First-principles data

Crystal	Space group	System	Functional	Remark	Result
wurtzite Al₀.₇₅Sc₀.₂₅N alloyed with Mg and Hf at 2.08% and 2.08% of the cation sites, respectively	-	fully relaxed, single Al₃₄Sc₁₂HfMgN₄₈ SQS	r²SCAN+rVV10	-	mean Born effective charge of aluminum at right angles to the c axis 2.61 e; mean c-axis Born effective charge of Al 2.72 e; mean Born effective charge of scandium at right angles to the c axis 2.99 e; mean c-axis Born effective charge of Sc 3.27 e; mean Born effective charge of magnesium at right angles to the c axis 1.89 e; mean c-axis Born effective charge of Mg 1.92 e
amorphous MoO₃ with an OH density of 4.1 nm⁻², as a model of native Mo oxide	-	reaction O-H* + Mo(NtBu)2(NMe2)2 → O-Mo(NtBu)(NHtBu)(NMe2)2* (Mo(NtBu)2(NMe2)2 = bis(tert-butylimido)bis(dimethylamido)molybdenum), lateral cell area 1.46 nm², under 10 Pa of gas	transition-state theory on HSE06-D3(BJ)//r²SCAN+rVV10	r2SCAN+rVV10 missed its lab check on sticking probabilities; a lower path may exist; an electron probably moves on adsorption; one patch of a glass that a learned potential made; the adsorbed molecule is an ion; with estimated vibrations	lg(k/s⁻¹) for the reaction starting from the adsorbed state, 250 °C 4.3
AlH(acac)* decomposition to AlH* and acac* over Al/Rh-terminated RhAl(110)	-	acac: acetylacetonate	optB88-vdW//rev-vdW-DF2	this method puts whole depositions too far uphill	reaction energy E_rxn, non-interacting separate adsorbates 1.50 eV
one Ag atom on unsupported monolayer h-BN with one missing N atom	-	adsorbed from above	r²SCAN+rVV10	-	QTAIM charge of Ag -0.13 e; atomic moment of silver by Hirshfeld analysis 0.00 μ_B; total spin magnetic moment 0 μ_B; nearest-neighbour Ag–B distance 2.13 Å
w-Al₀.₈₃Sc₀.₁₇N:In with In at 16.7% of cation sites	-	fully relaxed, single Al₃₂Sc₈In₈N₄₈ SQS	DFT (r2SCAN)	-	longitudinal sound velocity v33^D 8.65 km s⁻¹
a-Si₃N₄ with 4.3 NH₂/nm² and 4.3 NH/nm²	-	tetrakis(dimethylamido)titanium adsorbed on a full inhibitor layer of acetylacetone (enol) (bound by Hacac + NH2* → C5H7O2* + NH3; 3.4 per nm²), less one molecule per cell,, in-plane cell area 1.16 nm²	optB88-vdW//r²SCAN+rVV10	not checked against measurements; one patch of a glass that a learned potential made; the slab has a lower form	molecular ΔE_ads (negative for binding) -0.79 eV
substitutional nitrogen impurity (N_O) in amorphous In-Ga-Zn-O of composition In:Ga:Zn = 3:1:1	-	-	DD-PBE0	a learned potential made the glass; not checked against measurements, and a related check on crystals missed; a single hole may be bound too weakly	standard deviation over sites of the effective correlation energy U 0.43 eV
amorphous mixed oxide of indium, gallium and zinc in the atomic proportions 10:1:1	-	12 non-hydroxyl O atoms (those within 4 Å of the defect) at interstitial H (charge +1; as a hydroxyl; nearest metals In at 2.6 Å, In at 2.6 Å, Ga at 2.7 Å, In at 3.1 Å and Zn at 3.2 Å)	DFT (r2SCAN)	not checked against measurements; a learned potential made the glass; without the cell's charged background, about 0.2 eV higher per unit of positive charge	average defect-induced change in the initial-state O 1s binding energy of the same atoms 0.07 eV
CoAl	Pm-3m	freestanding 1.2-nm-thick (110)-oriented thin film, thickness: 6 atomic layers, top-side adsorbate: ordered N at 8.9 atoms/nm², temperature: 300 K, transport direction: [001]	r²SCAN on rescaled PBEsol geometries	not checked against measurements	ballistic electrical conductance per unit width with a rigid -0.2 eV shift of the Fermi level 9.62 G₀/nm; ballistic electrical conductance per unit width with a rigid -0.1 eV shift of the Fermi level 8.59 G₀/nm; ballistic electrical conductance per unit width with a rigid +0.1 eV shift of the Fermi level 7.51 G₀/nm; ballistic electrical conductance per unit width with a rigid +0.2 eV shift of the Fermi level 7.71 G₀/nm
clean Mo(110)	-	reaction [C4H7O]* + HfCl4 → Cl* + [C4H7O]HfCl3* at a full inhibitor layer of butanal (bound by butanal → C4H7O* + ½ H2; 5.9 per nm²), less one molecule per cell,, in-plane cell area 1.54 nm²	rev-vdW-DF2//r²SCAN+rVV10	not checked against measurements; an inhibitor lifts off the surface, over an unknown barrier; an unconfirmed saddle; includes a rearrangement of the surface; the top may be a constrained point on the way into the layer	apparent barrier (transition state vs. separated reactants) 0.28 eV; activation barrier relative to the adsorbed state 0.64 eV
gas-phase reaction Ge(hfac)2 → Ge(hfac) + hfac	-	hfac: hexafluoroacetylacetonato	r²SCAN-D4//PBE0-D3(BJ)	not checked against measurements	ΔH_diss(298 K) of the bond 311.3 kJ mol⁻¹
Co(CO)(NO) on Co/Si-terminated CoSi(100) with 15.4 preadsorbed Si atoms per nm²	-	slab cell with a surface area of 1.17 nm²	rev-vdW-DF2	the surface itself rearranges; the layer rearranges into a higher form than its reference, and a lower one may exist	r(N–O) within the adsorbate 1.45 Å
gas-phase reaction Co(MeCp)(CO)2 → Co(MeCp)(CO) + CO	-	-	a collision-limit estimate on CCSD(T)//PBE0-D3(BJ)	not checked against measurements; a large T1 diagnostic	log10 of the upper-bound first-order rate constant (s⁻¹) in the high-pressure limit at 200 °C -1.2; log10 of the upper-bound first-order rate constant (s⁻¹) in the high-pressure limit at 300 °C 2.3; log10 of the upper-bound first-order rate constant (s⁻¹) in the high-pressure limit at 400 °C 4.7
ZnInGaO₄	R3m	Co-on-In substitution, ordered cell, neutral defect density 1e20 cm⁻³	PBEsol (partly with r²SCAN force constants) + T-matrix and Boltzmann transport	the same calculation in r2SCAN missed its lab check; the real, disordered material conducts heat much less well	mean phonon-defect scattering rate at 0.5 THz (mass perturbation only) 0.0039 ns⁻¹; mean phonon-defect scattering rate at 1 THz (mass perturbation only) 0.059 ns⁻¹; mean phonon-defect scattering rate at 1.5 THz (mass perturbation only) 0.32 ns⁻¹; mean phonon-defect scattering rate at 2 THz (mass perturbation only) 0.75 ns⁻¹; mean phonon-defect scattering rate at 3 THz (mass perturbation only) 10 ns⁻¹; mean phonon-defect scattering rate at 4 THz (mass perturbation only) 17 ns⁻¹
zircon-type HfSiO₄	-	Sb-on-Si substitution	hybrid DFT (HSE06)	a charge may not be stable; this method missed its lab check on levels	ZPL for capture of a valence-band hole (initial charge state 0) 3.95 eV; reorganization energy for hole capture by the q = 0 defect 1.75 eV; mean phonon energy of the q → q + 1 hole-capture transition with q = 0 58 meV; lower limit on the Huang–Rhys factor for hole capture by a center of charge 0 30.2; ΔEb (classical, nonradiative hole capture, q = 0) 0.69 eV; emission maximum assuming radiative hole capture by a center of charge 0 2.20 eV
In₂O₃(111) (bixbyite, Ia-3, fluorinated surface, 3.4 F/nm²)	-	reaction In* + 3 F* + 2 H(Me2amd)(g) → In vacancy + InF(Me2amd)2(g) + 2 HF(g) (Me2amd = N,N'-dimethylacetamidinate) at a top In atom (originally bonded to 3 O and 3 F), 1.78 nm² slab cell	HSE06-D3(BJ)//r²SCAN+rVV10	r2SCAN+rVV10 missed its lab check on which materials etch	overall ΔE per removed atom 5.25 eV